Simulation summary

- α-cristobalite SiO2(101) surface with 2.4 trimethylsiloxy and 2.4 OH groups per nm², band of the Si-O stretch of OH bonded to Si (mixed with the motion of the slab's own bonds; one mode per cell) at the reacting site before the step O-H* + SiMe3(NMe2) → O-SiMe3* + HNMe2, lateral cell size 1.6 nm²: rev-vdW-DF2 (remark: not checked against measurements; one of several forms of this termination) infrared intensity per cell for polarization perpendicular to the surface 10 km/mol